Simulation summary

NiNaKF6 (F-43m, #216), temperature: 300 by self-consistent phonons (a learned potential corrected by r²SCAN+U, on DFT's structure as the potential relaxed it when warm) => lowest static frequency in the superlattice at 300 K by SCPH in a potential corrected to r2SCAN+U 28 cm⁻¹, static frequency of the softest mode that doubles the cell at 300 K by SCPH in a potential corrected to r2SCAN+U 28 cm⁻¹, static frequency of the lowest optical mode at Γ at 300 K by SCPH in a potential corrected to r2SCAN+U 29 cm⁻¹, anharmonicity σ at 300 K by SCPH in a potential corrected to r2SCAN+U 0.29, volume at 300 K by SCPH in a potential corrected to r2SCAN+U 13.85 Å³ per atom, vibrational free energy at 300 K by SCPH in a potential corrected to r2SCAN+U 5.6 meV per atom